{"formula": "O3Pb2Sn", "sg": "#11", "case": "two-dimensional crystal, 2-layer-thick film", "xc": "HSE06@PBE", "computed E_gap [eV]": 2.02}
{"formula": "BiGeSbTe4", "sg": "#160", "case": "two-dimensional crystal, 1 layer thick", "xc": "DFT-LDA", "computed E_gap [eV]": 0.34, "observed": "bulk BiGeSbTe4 (trigonal, R-3m): band gap = 0.2 eV"}
{"formula": "HSi3", "case": "two-dimensional crystal", "xc": "hybrid DFT (HSE06)", "computed E_gap [eV]": 1.79}
{"formula": "ordered Ga0.25Al0.75As0.75Sb0.25(010) slab", "sg": "#8", "case": "6.1 Å thick film", "xc": "PBE0@PBE", "remark": "doubtful: the step to a band edge, which was taken from another method's bands, may not hold here", "computed E_gap [eV]": 1.33}
{"formula": "ordered WS1.5Se0.5", "sg": "#6", "case": "two-dimensional crystal, 2-layer-thick film", "xc": "DFT (PBE)", "computed E_gap [eV]": 1.24}
{"formula": "In4Sb3P", "sg": "P-43m", "xc": "B3PW91", "remark": "doubtful: the run may have ended in a false, metastable or unconverged electronic or spin state", "computed E_gap [eV]": 0.00}
{"formula": "ordered Ge1.5Si1.5N4", "sg": "#6", "xc": "HSE06@PBE", "computed E_gap [eV]": 4.86}
{"formula": "ordered In2Sc0.5Al0.5As2N", "sg": "#156", "xc": "DFT (PBEsol)", "computed E_gap [eV]": 0.00}